Formula & Functional & Remark & log10 of the forward rate constant in s⁻¹ at 200 °C & log10 of the forward rate constant in s⁻¹ at 300 °C & log10 of the forward rate constant in s⁻¹ at 400 °C & 300 °C reverse rate constant per site at unit coverages, log10(k/s⁻¹) \\
\hline
Ti(NH)F(ads) → Ti(NH)(ads) + F(ads) on TiN(100) with mixed N/Ti termination & harmonic transition-state theory on r²SCAN+rVV10//rev-vdW-DF2 & the same calculation in rev-vdW-DF2 missed its lab check on barriers & -10.2 & -6.1 & -3.3 & 6.3 \\